DFT results

| Compound | Symmetry | Case | Theory | Remark | Result |
|---|---|---|---|---|---|
| Sr2LuWO6 | C2/m | - | optB88-vdW | - | density of states within about 0.2 eV of the Fermi level 0.364 states/eV per atom |
| Sc2MnAuC | P4/mmm | at 4 GPa | r2SCAN | not the ground state | density of states within about 0.2 eV of the Fermi level 0.419 states/eV per atom; spin polarisation near the Fermi level 14.66 %; largest spin moment on one atom 3.181 μB |
| Co4Ni3Pt3Cu2 | I4/mmm | - | r2SCAN+rVV10 | - | volume 12.0 Å³ per atom |
| Ba2IrCu | R3m | at 2 GPa | r2SCAN+D3(BJ) | doubtful | mean Fermi velocity 2.932 10⁵ m/s |
| BeCl2 | I-42d | - | PET-OMat-S (machine-learned potential) | - | mean lattice thermal conductivity at 300 K 4.169 W/(m K); lattice thermal conductivity across the c axis at 300 K 3.940 W/(m K); lattice thermal conductivity along the c axis at 300 K 4.628 W/(m K); mean lattice thermal conductivity at 300 K with a single isotope of each element 4.266 W/(m K) |
| NbRu2Cu | P4/mmm | - | PBEsol | - | volume 13.8 Å³ per atom |
| B19 MoRh | Pmma | +1.2% uniaxial strain along [010] | PET-OMAD-S (machine-learned potential) | - | lowest optical phonon at the zone centre (negative if imaginary) 91.86 cm⁻¹ |
| Pd2Cu2Zn | I4/mmm | on the lattice of Pd2Au2Zn | HSE06 | without LO-TO splitting | highest zone-center phonon frequency 156 cm⁻¹ |
| Cu3AsTe2Se2 | C2 | +3% uniaxial strain along [001], other dimensions held | PBEsol | without LO-TO splitting | highest zone-center phonon frequency 206 cm⁻¹ |
| Zr3HfCN3 | I4mm | - | MACE-MPA-0 (machine-learned potential) | - | bulk modulus 254 GPa |
| Co2ZrGe2 | I4/mmm | +1.6% biaxial strain in the (110) plane, other dimensions held | optB88-vdW | - | density of states within about 0.2 eV of the Fermi level 0.676 states/eV per atom |
| Pb3ZnSn2Te6 | Amm2 | - | HISS | doubtful: the gap is so narrow that the bands may be inverted | hole mass (harmonic mean over directions) 0.147 m_e |